- the reaction Al(N(CH3)2)3* + ZrCl4* → Al(N(CH3)2)3Cl* + ZrCl3* on Al-terminated D023-ZrAl3(110): rev-vdW-DF2 Zr-Cl distance in the transition state (breaking bond) 3.06 Å, Al-Cl distance in the transition state (forming bond) 2.53 Å, magnitude of the transition state's imaginary frequency (rigid slab) 86 cm-1, net Bader charge on the adsorbate in the transition state -1.85 e, zero-point correction to the forward barrier -0.01 eV